Computed values

Crystal	Symmetry	Case	Functional	Result
trigonal Sn2SiGe3	P3m1, #156	-0.75% biaxial strain in the (0001) plane	GFN1-xTB (tight binding)	strain energy per atom 1.088 meV per atom; average in-plane stress (tensile positive) -0.885 GPa
hexagonal Pt2Mn3Cr3	P-6m2, #187	-	PBE	N(E) within ~0.2 eV of EF 1.028 states/eV per atom